Computed values

| crystal | space group | method | result |
|---|---|---|---|
| Mg2AlSbN4 | I-4 | r2SCAN meta-GGA | modulus of rigidity 78 GPa; Young's modulus 198 GPa |
| Bi2FeGaO6 | No. 7 | r2SCAN+U | modulus of rigidity 41 GPa |
| Sr2Pb | P63/mmc | r2SCAN meta-GGA | modulus of rigidity 18 GPa; Young's modulus 44 GPa |
| Pb7Sb2F20 | No. 2 | r2SCAN+rVV10 | modulus of rigidity 19 GPa; Young's modulus 51 GPa |
| Ba2BiAlTe3Se2 | No. 14 | r2SCAN meta-GGA | modulus of rigidity 15 GPa; Young's modulus 37 GPa |
| Ba6Pb10Zr5O16Se4S6 | No. 139 | r2SCAN meta-GGA | modulus of rigidity 41 GPa; Young's modulus 106 GPa |
| V2W2O11 | No. 2 | r2SCAN+U | modulus of rigidity 53 GPa; Young's modulus 130 GPa |
| YNiSb | F-43m | r2SCAN meta-GGA | modulus of rigidity 61 GPa; Young's modulus 152 GPa |
| HfMnCo4Al2 | No. 123 | r2SCAN meta-GGA | modulus of rigidity 105 GPa; Young's modulus 266 GPa |